DFT results

crystal, case, functional, remark, result
perovskite-structured AgTaO3, "sp. gr. R-3c, zero applied stress, pseudo-cubic basis with c ≥ b ≥ a", r2SCAN+rVV10, this method missed its lab check; the soft mode is very sensitive to the pseudopotentials, "soft-mode fraction of the ionic dielectric tensor component ε_ion,aa 0.26; proportion of the ionic dielectric response along b arising from the soft phonon 0.26; soft-mode dielectric strength normalised to the sum over all polar phonons (E ∥ c) 0.26"
rutile cell of 16 TiO2 formula units in which 1 Pb and 2 Ta occupy Ti sites, "lowest-energy configuration found, relaxed to zero stress, space group P1, parent rutile axes with a ≤ b", DFT (LDA), "the same calculation in r2SCAN+rVV10 missed its lab check; the rutile cell can't hold a distortion that may lower it; the cell is polar, so this may be a frozen ferroelectric's response; the gap is narrow, which makes responses unsure; undoped rutile TiO2 comes out much too soft", "soft-mode fraction of the ionic dielectric tensor component ε_ion,aa 0.44; proportion of the ionic dielectric response along b arising from the soft phonon 0.56; soft-mode dielectric strength normalised to the sum over all polar phonons (E ∥ c) 0.52"
Ruddlesden-Popper Ba4Sn3O10, "stress-free, space group I4/mmm, the ideal Ruddlesden-Popper cell's axes a ≤ b", r2SCAN+rVV10, this method missed its lab check, "soft-mode fraction of the ionic dielectric tensor component ε_ion,aa 0.31; proportion of the ionic dielectric response along b arising from the soft phonon 0.31"